First-principles data

Crystal, Space group, Case, Functional, Remark, Result, observed
GaAlPt2Ge2, P-4m2, -, r²SCAN, -, frequency of the highest optical mode at Γ in the computed cell 271.3 cm-1; enthalpy of mixing ΔH_mix from the F-43m end members PtGaGe and PtAlGe -1.314 meV per atom, -
ordered Ba0.5Ca1.5Ag, P4mm, -, PET-OMAD-S (machine-learned potential), -, frequency of the highest optical mode at Γ in the computed cell 175.0 cm-1, -
Ta2LuLaO8, C2, -, HSE, -, frequency of the highest optical mode at Γ in the computed cell 825.2 cm-1; enthalpy of mixing ΔH_mix from the C2/c end members LuTaO4 and LaTaO4 20.87 meV per atom, -
ZrRu2Ge, Fm-3m, -, GGA-PBEsol, -, frequency of the highest optical mode at Γ in the computed cell 254.8 cm-1, -
wurtzite-stannite CdCu2GeS4, Pmn21, -, HSE, -, frequency of the highest optical mode at Γ in the computed cell 401.6 cm-1, -
ordered ZnTe0.5S0.5, P1, -, r2SCAN+D3(BJ), -, frequency of the highest optical mode at Γ in the computed cell 334.1 cm-1; enthalpy of mixing ΔH_mix from the R-3m end members ZnTe and ZnS 20.72 meV per atom, -
RuSr2, Fm-3m, -, GGA-PBEsol, -, frequency of the highest optical mode at Γ in the computed cell 150.3 cm-1, -
GaInLu3N5, Imm2, -, SevenNet-0+D3(BJ) (machine-learned potential), -, frequency of the highest optical mode at Γ in the computed cell 534.5 cm-1, -
Co6Ti4ScLu, I4/mmm, -, r²SCAN, "doubtful: the cells may be in different spin or electronic states, so their differences needn't come from the stated change", frequency of the highest optical mode at Γ in the computed cell 320.5 cm-1, -
SbAs3O2S4, Cm, -, HSE06+D3(BJ), -, frequency of the highest optical mode at Γ in the computed cell 767.1 cm-1, -
Cs2I5Cl, R-3m, -, DFT-LDA, -, frequency of the highest optical mode at Γ in the computed cell 209.0 cm-1; enthalpy of mixing ΔH_mix from the R-3m end members CsCl3 and CsI3 53.46 meV per atom, -
ScNi4In, Cmmm, -, MACE-MPA-0 (machine-learned potential), -, frequency of the highest optical mode at Γ in the computed cell 316.1 cm-1, -
Sn2S3Te, P-3m1, -, MACE-MPA-0+D3(BJ) (machine-learned potential), -, frequency of the highest optical mode at Γ in the computed cell 295.9 cm-1, -
Au2Pd3Y, Cmmm, -, MACE-MPA-0 (machine-learned potential), -, frequency of the highest optical mode at Γ in the computed cell 242.1 cm-1, -
Zn3PdIr2, P4/mmm, -, PET-MAD-S 1.6 (machine-learned potential), -, frequency of the highest optical mode at Γ in the computed cell 233.4 cm-1, -
SnCs2Br2Cl2I2, Fmmm, -, GGA-PBEsol, -, frequency of the highest optical mode at Γ in the computed cell 271.6 cm-1; enthalpy of mixing ΔH_mix from the I4/mmm end members Cs2SnBr4I2 and Cs2SnCl4I2 2.496 meV per atom, -
Ga2InAlP3As, Cm, -, HISS, -, frequency of the highest optical mode at Γ in the computed cell 453.7 cm-1; enthalpy of mixing ΔH_mix from the Fmm2 end members In2Ga2P3As and Al2Ga2P3As -1.694 meV per atom, -
La2TeSeF2, Amm2, -, HSE, -, frequency of the highest optical mode at Γ in the computed cell 302.6 cm-1, -
MgTe, Cm, -, r²SCAN, -, frequency of the highest optical mode at Γ in the computed cell 278.8 cm-1, -
BiLu2SbO6, R3, -, r²SCAN, -, frequency of the highest optical mode at Γ in the computed cell 702.5 cm-1; enthalpy of mixing ΔH_mix from the R3c end members LuBiO3 and LuSbO3 13.21 meV per atom, -
Al3GaAsP2Sb, Amm2, -, HSE, -, frequency of the highest optical mode at Γ in the computed cell 420.2 cm-1; enthalpy of mixing ΔH_mix from the Amm2 end members GaAl3As3Sb and GaAl3P3Sb -1.947 meV per atom, -
Cs2KMoBr4F2, I4/mmm, -, HSEsol, -, frequency of the highest optical mode at Γ in the computed cell 508.3 cm-1; largest on-site spin moment 1.839 Bohr magnetons, -
ordered Sr0.5Ca0.5N6, F222, -, r²SCAN, -, frequency of the highest optical mode at Γ in the computed cell 2185 cm-1; enthalpy of mixing ΔH_mix from the Fddd end members SrN6 and CaN6 2.316 meV per atom, -
HgCa2Ge, I4/mmm, -, MACE-MPA-0 (machine-learned potential), doubtful, frequency of the highest optical mode at Γ in the computed cell 178.9 cm-1, -
PbK2F6, P-3m1, -, GGA-PBEsol, -, frequency of the highest optical mode at Γ in the computed cell 498.4 cm-1, -
Mg3N2, R-3c, -, GGA-PBEsol, -, frequency of the highest optical mode at Γ in the computed cell 550.0 cm-1, -
AlW4C, I422, -, MACE-MPA-0 (machine-learned potential), -, frequency of the highest optical mode at Γ in the computed cell 486.8 cm-1, -
Cd2SiO4, Pbam, -, HISS, -, frequency of the highest optical mode at Γ in the computed cell 837.2 cm-1, -
α-Sn, Fd-3m, -, GGA-PBEsol, -, frequency of the highest optical mode at Γ in the computed cell 182.9 cm-1; νH 0.277; polycrystalline longitudinal elastic wave velocity vl 3.550 km s⁻¹; polycrystalline transverse sound velocity 1.972 km s⁻¹; elastic Debye temperature θD 200.1 K, "Debye temperature 210 K (gray, calorimetric, low-temperature limit); Sn (I41/amd): Poisson's ratio 0.33 (293 K, annealed), longitudinal speed of sound 3300 m/s (293 K), transverse speed of sound 1.67 km/s (293 K, isotropic solid)"
Rb2CrF5, P4/mmm, "+4.5% biaxial strain in the (001) plane, other dimensions held", r²SCAN, -, frequency of the highest optical mode at Γ in the computed cell 607.8 cm-1; largest on-site spin moment 2.534 Bohr magnetons; E(ε) − E(0) 10.68 meV per atom; average of the two in-plane principal stresses (tension taken as positive) 1.848 GPa, -
NiMg2, C2/m, -, SevenNet-l3i5 (machine-learned potential), -, frequency of the highest optical mode at Γ in the computed cell 280.0 cm-1, -
PbAg3Ba, Fmm2, -, SevenNet-0 (machine-learned potential), doubtful: it relaxed to a cell whose proportions differ from the given one's by over 8%, frequency of the highest optical mode at Γ in the computed cell 138.4 cm-1, -